DFT results

compound; space group; theory; cell volume per atom [Å³/atom]
orthorhombic H2Li2Te; Immm, no. 71; r2SCAN; 15.2
tetragonal Ag2CaGeS4; I-42m, no. 121; r2SCAN; 21.6
orthorhombic In9La11Zn4; Cmmm, no. 65; r2SCAN; 28.6
monoclinic C8H16MnN8O6; P21/c, no. 14; r2SCAN+rVV10; 9.4